Formula & Case & Functional & Remark & Result \\
\hline
α-cristobalite SiO$_2$ (101) with silanol number α$_{OH}$ = 4.9 nm⁻² (single silanols) & Cl atom (bonded to Nb; Cl-Nb 2.36 Å; one of 4 alike) of intact adsorbed NbCl5, coverage 0.61 per nm² & r2SCAN on r2SCAN+rVV10 geometries & - & ground-state QTAIM charge of Cl -0.54 e; atoms-in-molecules (AIM) charge on Cl with the core vacancy present and its charge counted 0.07 e; adsorbate Bader electron gain in the core-hole state (overstates charge transfer) 0.09; difference between the highest and lowest initial-state Cl 2p3/2 shifts of like atoms 0.16 eV \\
a-InGaZnO$_4$:H_i & charge +1, as a hydroxyl whose O is bonded to In at 2.18 Å, In at 2.23 Å, In at 2.52 Å, with the next O 2.75 Å from H & r²SCAN & a learned potential made the glass; this method's wavenumbers just missed their lab check & harmonic O-H stretching frequency 3692 cm⁻¹; d(O–H) 0.970 Å; net atomic charge of H from Bader analysis 0.57 e \\